Calculated properties

When CsZnBiF6 [P312] is calculated with rev-vdW-DF2, the theoretical band gap E<sub>g</sub> is 4.40 eV.